Computed values

[LDA] Pt8Fe3 (C2/m, No. 12): density of states within about 0.4 eV of the Fermi level = 1.109 states/eV per atom, spin polarisation near the Fermi level = -14.41 %, largest spin moment on one atom = 3.026 μB
[LDA] Ru2VO6 (Cmmm): density of states within about 0.4 eV of the Fermi level = 0.561 states/eV per atom
[HSE12s] Mo3Hf2Ta3C8 (P2/m): density of states within about 0.4 eV of the Fermi level = 0.253 states/eV per atom
[WC] Zn3Pb3S2Te4 (P4mm, No. 99), at the lattice parameters of Pb3Cd3S2Te4: density of states within about 0.4 eV of the Fermi level = 0.335 states/eV per atom
[r2SCAN] Y4GeBiSe2 (Imma, No. 74), biaxially strained by -2% in the (001) plane: density of states within about 0.4 eV of the Fermi level = 0.262 states/eV per atom, energy relative to the unstrained cell = 12.74 meV/atom, mean in-plane stress, positive in tension = -3.995 GPa
[r2SCAN] LuLa6Se8 (Fm-3m, No. 225): density of states within about 0.4 eV of the Fermi level = 0.476 states/eV per atom, shear modulus (Hill average) = 34.59 GPa, Young's modulus (Hill average) = 87.72 GPa, elastic constant C11 = 151.5 GPa, elastic constant C12 = 18.86 GPa, elastic constant C44 = 21.67 GPa
[PBEsol] Pd5Si2 (C2/c, No. 15): density of states within about 0.4 eV of the Fermi level = 0.329 states/eV per atom
[r2SCAN] AlNi2Pt3 (Cmmm, No. 65): density of states within about 0.4 eV of the Fermi level = 0.811 states/eV per atom, spin polarisation near the Fermi level = -59.13 %, largest spin moment on one atom = 0.966 μB
[r2SCAN] ordered Sr1.5Ca1.5Zn (Pmmm, No. 47): density of states within about 0.4 eV of the Fermi level = 0.917 states/eV per atom, energy relative to the Pmma order = -3.289 meV/atom
[r2SCAN] CoRh2S4 (Fd-3m): density of states within about 0.4 eV of the Fermi level = 0.572 states/eV per atom
[BEEF-vdW] PdSe2 (C2/m, No. 12): density of states within about 0.4 eV of the Fermi level = 0.405 states/eV per atom
[r2SCAN] InCuSbSe4 (Imma, No. 74), at the lattice parameters of CuInSbS4: density of states within about 0.4 eV of the Fermi level = 0.236 states/eV per atom